[DFT-HSE06] orthorhombic PbSnIn2Au8Sb4 [Cmmm, No. 65], shear strain of +4.5% between the [100] and [010] directions: theoretical energy band gap = 0.00 eV